Calculated properties

Crystal  Symmetry  Method  Result
CeHf2N4  Cmcm  r²SCAN  mean atomic volume 12.9 Å³ per atom
GdSbTe3  R3m  r2SCAN+rVV10  E<sub>exfol</sub> 23.2 meV Å⁻²
monoclinic RbSbSe<sub>2</sub>  C2/c  r2SCANh  net spin moment 0.00 μB/atom
W3B2  P4/mbm  r²SCAN  net spin moment 0.00 μB/atom